First-principles data

Si₂Ge≡Ge• centre near the SiO2/relaxed Si0.5Ge0.5(001) interface, 1.4 Å into the Si0.5Ge0.5 from interface 1, total charge 0, reaction: Ge• + H2O → Ge-OH + H by r²SCAN+rVV10 (remark: one path at one site in one model; the released atom ends up bonded, not free; more than one step, with one saddle converged; not checked against measurements) => forward barrier height 1.57 eV, energy of the transition state relative to the final state 0.84 eV
bare (100) face of TiN, In atom (bonded to 3 Cl) of intact adsorbed InCl3, coverage 0.86 per nm² by PBEsol ΔSCF on r²SCAN+rVV10 geometries (remark: not checked against measurements; partly dissociated, with a bond stretched by over 18%; a charge-transfer final state, so the main line may lie higher) => shift in In 3d5/2 core ionisation energy (binding energy plus adsorbate-free surface work function) relative to indium attached to 3 Cl in InCl3 gas -5.22 eV
hexagonal La2O3 in P-3m1, Cu on La's site, charge +2, spin 1, about C1 symmetry, nucleus: Cu with 4 O at 1.84 to 1.88 Å and 2 La at 3.21 to 3.22 Å, part of the defect, 3.66 Å from the atom with the most spin by HSE06 (remark: transition-metal guests' couplings missed their lab check; a lower, rearranged state exists) => copper-63 isotropic hyperfine parameter -0.64 MHz, ⁶³Cu anisotropic hyperfine constant b (A∥ = a + 2b) 0.77 MHz
clean Co(0001), ordered monolayer of the thiol C11H22S (R-SH → RS* + ½ H2, R = undec-10-enyl), 4.76 molecules per nm², 1 per cell by rev-vdW-DF2 (remark: this kind of calculation missed its lab check; such changes were mostly too negative) => ΔΦ -1.49 eV
CH3CHCH adsorbed on the Al/Cu-terminated (001) surface of η2-CuAl, indexed with b < c < a by RPBE//rev-vdW-DF2 (remark: the same calculation in rev-vdW-DF2 missed its lab check) => formation energy (reference species: CH4(g), H2(g)) 3.29 eV
a-Al2O3 with 7.2 F/nm², ligand transfer F* + GeCl4 → Cl* + GeFCl3, which hands Cl to a top Al atom (originally bonded to 2 O and 2 F), 1.11 nm² cell by transition-state theory on rev-vdW-DF2//r²SCAN+rVV10 (remark: r2SCAN+rVV10 missed its lab check on barriers; a lower path may exist; one patch of a glass that a learned potential made; the surface is metastable, as it has a lower form) => log10(rate/s⁻¹) per free site, from the gas at 1 Torr and 150 °C -4.3, log10(rate/s⁻¹) per free site, from the gas at 1 Torr and 250 °C -3.3, log10(rate/s⁻¹) per free site, from the gas at 1 Torr and 350 °C -2.7, lg(k/s⁻¹) at 150 °C, reactant already adsorbed 1.7, lg(k/s⁻¹) at 250 °C, reactant already adsorbed 3.6, lg(k/s⁻¹) at 350 °C, reactant already adsorbed 4.9
polar orthorhombic (Pca21) Hf0.5Zr0.5O2 with La on 3.12% of the cation sites and F on 1.56% of the anion sites, stress-free, one quasi-random Zr16Hf15LaO63F cell, uniform polarization reversal through the tetragonal structure by r²SCAN+rVV10 => mean distance moved by the anions relative to the cations 0.566 Å, mean effective charge of an anion over its switching displacement -1.92 e
H interstitial in 3:1:2 (In:Sn:Zn) amorphous In-Sn-Zn oxide, mean over sites by HISS (remark: a learned potential made the glass; not checked against measurements; leaves out levels buried in the valence band, so may be too shallow; some of its traps are shallow in r2SCAN, and may ionise in a larger cell) => occupied defect-level position referred to E_CBM (Kohn-Sham), q = -1, as a hydroxyl beside two trapped electrons -1.22 eV
amorphous In-Zn-O with In:Zn = 1:1, In atom (neighbours O at 2.10, 2.15, 2.18, 2.24 and 2.62 Å; H at 1.82 Å; nearest metal In at 3.26 Å; 1.82 Å from the defect) at an O vacancy holding one H (charge -1; as H on metal; the missing O was bonded to 1 In and 3 Zn; nearest metals Zn at 2.2 Å, Zn at 2.2 Å, Zn at 2.2 Å, In at 2.3 Å and Zn at 2.7 Å) by r2SCAN (remark: such values missed their lab check, which had only other elements; a learned potential made the glass; it may ionize in a larger cell; metals trap two of the electrons, and in HSE06 such forms are almost never as stable as charge +1) => indium-115 quadrupolar coupling C_Q -164 MHz, quadrupolar asymmetry parameter η_Q 0.67
a-InGaZnO4 (cooling rate 270 K/ps), O atom (bonded to 2 In and 2 Zn; 3.61 Å from the defect) at an O vacancy with one H 4.0 Å away (charge +1; as H on metal; the missing O was bonded to 1 In and 2 Zn; the metals nearest to the vacant site are Zn at 1.8 Å, In at 2.2 Å, Zn at 2.3 Å, In at 2.8 Å and Ga at 3.1 Å) by HSE06 on r²SCAN geometries (remark: such values missed their lab check; a learned potential made the glass; includes a lasting rearrangement of the glass; the sign means little, as η is near 1) => ¹⁷O quadrupole coupling C_Q (eQV_zz/h) 4.28 MHz
subsurface O migration toward the (111) surface of Pd, the most weakly bound atom of an adsorbed layer of 15.1 O atoms/nm² (9 per cell), with the others left on the surface, from its most stable site up to 2.15 Å deep to that on the surface by RPBE on rescaled rev-vdW-DF2 geometries (remark: not checked against measurements; a host atom moved far off its site; metastable, as a structure with a displaced host atom lies over 1 eV lower; the highest saddle may be that of a move along the surface; the saddle leads to a state with a displaced host atom; not the effective barrier, as the route passes a lower minimum that would trap the atom) => saddle-point energy relative to the initial site, ZPE not included 1.39 eV
zeta-Nb2O5, cerium at the niobium position (Ce_Nb), in the growth that favours it most, with chemical potentials relative to the elements of -8.97 eV for Ce and -7.36 eV for Nb by r²SCAN with HSE06 band edges (remark: not checked against measurements) => ΔE_f(q = +3) with the Fermi energy at the VBM -1.28 eV, ΔE_f(q = +2) with the Fermi energy at the VBM -0.03 eV, ΔE_f(q = +1) with the Fermi energy at the VBM 1.30 eV, ΔE_f(q = 0) with the Fermi energy at the VBM 2.92 eV, ΔE_f(q = -1) with the Fermi energy at the VBM 3.88 eV, ΔE_f(q = -2) with the Fermi energy at the VBM 7.49 eV
surface reaction CH2CCHNH* → CH2CCHN* + H* over θ-CuAl2(101) (Al/Cu termination) by harmonic transition-state theory on r²SCAN+rVV10//rev-vdW-DF2 (remark: the same calculation in rev-vdW-DF2 missed its lab check on barriers; the surface itself rearranges) => 300 °C reverse rate constant per site at unit coverages, log10(k/s⁻¹) -1.2
a-InGaZnO (In:Ga:Zn = 4:1:1), In atom (bonded to 6 O; to 5 O without the defect; 2.72 Å from the defect) at interstitial H (charge -1; as a hydroxyl; nearest metals Zn at 2.4 Å, In at 2.6 Å, In at 2.7 Å, In at 3.0 Å and In at 3.3 Å) by r2SCAN (remark: not checked against measurements; a learned potential made the glass; metals trap two of the electrons, and in HSE06 such forms are almost never as stable as charge +1; includes a lasting rearrangement of the glass; without the cell's charged background, about 0.2 eV higher per unit of positive charge; with the core hole its sign may differ) => In 1s binding energy shift without final-state effects, relative to the In average in the defect-free film 0.12 eV, initial-state ΔBE(In 1s) vs. the same atom without the defect 0.26 eV
(101)-oriented alpha-cristobalite SiO2 with 4.9 Q3 Si-OH surface sites per nm², band of the Si-O stretch of OH bonded to Si (mixed with the bend of OH bonded to Si; motion of the slab's own bonds; 8 modes per cell) at the reacting site before the step O-H* + HfBr4 → O-HfBr3* + HBr, 1.6 nm² cell by r²SCAN+rVV10 (remark: such values missed their lab check in r2SCAN+rVV10) => harmonic band position averaged over modes with intensities as weights 919 cm⁻¹, vibrational wavenumber in the harmonic approximation with hydrogen exchanged for deuterium 872 cm⁻¹
bare GaSb(110), etch step *GaBr + HBr(g) → *GaBr-Br + H (on 1 Sb), where Br is shared with Ga (HBr splitting its H-Br bond; once the site has reacted with 1 HBr), 1.58 nm² cell by HSE06-D3(BJ)//r²SCAN+rVV10 (remark: not checked against measurements) => energy change on forming the product from the separated reactants -0.30 eV